Calculated properties

DFT-PBE predicts that BaZn2P2 (space group P-3m1) has a crystallographic density Dx of 4.89 g/cm³ and a cohesive energy Ec of 2.89 eV per atom. rev-vdW-DF2 gives TlSe-type InGaTe2 a crystallographic density Dx of 6.10 g/cm³, a decomposition energy ΔEd (compound minus competing phases) of 17 meV/atom and a Fermi-level density of states of 0.09 per eV per atom.